## gas-phase reaction TaCl4(NH2) → TaCl3(NH2) + Cl
PBE0-D3(BJ) results
DH_298 (bond dissociation enthalpy): 379.7 kJ mol⁻¹
reaction entropy at 298 K and 1 bar: 159 J/(mol K)

## gas-phase reaction YCp2(OEt) → YCp2 + OEt
ωB97M-V//PBE0-D3(BJ) results
remark: not checked against measurements
DH_298 (bond dissociation enthalpy): 481.3 kJ mol⁻¹
ΔG_r at 298 K and 1 bar: 427 kJ mol⁻¹
ΔG_r at 500 K and 1 bar: 388 kJ mol⁻¹
ΔG_r at 700 K and 1 bar: 349 kJ mol⁻¹

## gas-phase reaction SiH3I → SiH2I + H
PBE0-D3(BJ) results
DH_298 (bond dissociation enthalpy): 355.2 kJ mol⁻¹
reaction entropy at 298 K and 1 bar: 126 J/(mol K)

## gas-phase reaction BMe2(CH2Ph) → BMe2 + CH2Ph
CCSD(T)//PBE0-D3(BJ) results
remark: not checked against measurements
DH_298 (bond dissociation enthalpy): 378.5 kJ mol⁻¹